First-principles data

We ran r2SCAN+rVV10 on thiophene adsorbed on bare TiN(100) slab (1.16 nm² cell) and found that its shortest distance from the molecule's C to the surface's Ti is 2.27 Å, its shortest distance from the molecule's S to the surface's Ti is 2.57 Å, its elongation of the molecule's most stretched C-S bond on adsorption is 8 % and its net Bader charge of the adsorbed molecule is -1.03 e.